Mg3BN3 (magnesium boron nitride) [P63/m, #176] / r2SCAN / minimum boron–nitrogen bond distance d_min: 1.50 Å / minimum magnesium–nitrogen bond distance d_min: 2.05 Å
Nd2BC [C2/m, #12] / r2SCAN+rVV10 / minimum boron–carbon bond distance d_min: 1.49 Å / minimum neodymium–carbon bond distance d_min: 2.45 Å
Na3LiP2O7 [C2221] / r2SCAN / minimum phosphorus–oxygen bond distance d_min: 1.52 Å / minimum lithium–oxygen bond distance d_min: 1.94 Å / minimum sodium–oxygen bond distance d_min: 2.34 Å
TiGeO4 [I-4m2, #119] / r2SCAN / minimum germanium–oxygen bond distance d_min: 1.89 Å / minimum titanium–oxygen bond distance d_min: 1.92 Å
Ruddlesden–Popper NaPrTiO4 / r2SCAN / minimum titanium–oxygen bond distance d_min: 1.74 Å / minimum sodium–oxygen bond distance d_min: 2.28 Å / minimum praseodymium–oxygen bond distance d_min: 2.37 Å
α-gadolinium metaborate / r2SCAN / minimum boron–oxygen bond distance d_min: 1.33 Å / minimum gadolinium–oxygen bond distance d_min: 2.32 Å
KPrF4 [Pnma, #62] / r2SCAN / minimum praseodymium–fluorine bond distance d_min: 2.33 Å / minimum potassium–fluorine bond distance d_min: 2.60 Å
ZnCoPdO4 [Imma, #74] / r2SCAN+U / minimum zinc–oxygen bond distance d_min: 1.94 Å / minimum palladium–oxygen bond distance d_min: 2.01 Å / minimum cobalt–oxygen bond distance d_min: 2.03 Å
Ba2Ag2ZnO2Se2 [Cmce, #64] / r2SCAN / minimum zinc–oxygen bond distance d_min: 1.85 Å / minimum silver–selenium bond distance d_min: 2.76 Å / minimum barium–oxygen bond distance d_min: 2.78 Å
LiGe2N3 [Cmc21, #36] / r2SCAN / minimum germanium–nitrogen bond distance d_min: 1.80 Å / minimum lithium–nitrogen bond distance d_min: 2.04 Å
AgB3O5 [Pna21] / r2SCAN / minimum boron–oxygen bond distance d_min: 1.35 Å / minimum silver–oxygen bond distance d_min: 2.39 Å
Tl2SiF6 (thallium hexafluorosilicate) [Fm-3m, #225] / r2SCAN / minimum silicon–fluorine bond distance d_min: 1.70 Å / minimum thallium–fluorine bond distance d_min: 3.01 Å
TiP-type zirconium monoarsenide / r2SCAN / minimum zirconium–arsenic bond distance d_min: 2.68 Å
Ag2MnF6 [P-3, #147] / r2SCAN+U / minimum manganese–fluorine bond distance d_min: 1.82 Å / minimum silver–fluorine bond distance d_min: 2.39 Å
BiCrO3 [Pnma] / r2SCAN+U / minimum chromium–oxygen bond distance d_min: 2.00 Å / minimum bismuth–oxygen bond distance d_min: 2.30 Å
Cu2GaAlSe4 [I-4, #82] / r2SCAN / minimum aluminum–selenium bond distance d_min: 2.41 Å / minimum copper–selenium bond distance d_min: 2.41 Å / minimum gallium–selenium bond distance d_min: 2.43 Å
MgZn3F8 [Cm, #8] / r2SCAN / minimum magnesium–fluorine bond distance d_min: 1.88 Å / minimum zinc–fluorine bond distance d_min: 1.89 Å
SrZnAsO [P-3m1] / r2SCAN / minimum zinc–oxygen bond distance d_min: 2.11 Å / As–As nearest-neighbor distance: 2.44 Å / minimum strontium–oxygen bond distance d_min: 2.46 Å
double perovskite Sr2CdTeO6 / r2SCAN / minimum tellurium–oxygen bond distance d_min: 1.93 Å / minimum cadmium–oxygen bond distance d_min: 2.27 Å / minimum strontium–oxygen bond distance d_min: 2.51 Å
LuY3O6 [C2] / r2SCAN / minimum lutetium–oxygen bond distance d_min: 2.20 Å / minimum yttrium–oxygen bond distance d_min: 2.23 Å
Cr-jarosite KCr3(SO4)2(OH)6 / r2SCAN+U / minimum hydrogen–oxygen bond distance d_min: 0.97 Å / minimum sulfur–oxygen bond distance d_min: 1.46 Å / minimum chromium–oxygen bond distance d_min: 1.97 Å / minimum potassium–oxygen bond distance d_min: 2.83 Å
Rb2NaCrF6 [Fm-3m] / r2SCAN+U / minimum chromium–fluorine bond distance d_min: 1.92 Å / minimum sodium–fluorine bond distance d_min: 2.28 Å / minimum rubidium–fluorine bond distance d_min: 2.97 Å
KLaSiS4 [P21/m, #11] / r2SCAN+rVV10 / minimum silicon–sulfur bond distance d_min: 2.10 Å / minimum lanthanum–sulfur bond distance d_min: 2.88 Å / minimum potassium–sulfur bond distance d_min: 3.23 Å
CaPtIrO6 [P-31c, #163] / r2SCAN / minimum iridium–oxygen bond distance d_min: 1.94 Å / minimum platinum–oxygen bond distance d_min: 2.00 Å / minimum calcium–oxygen bond distance d_min: 2.37 Å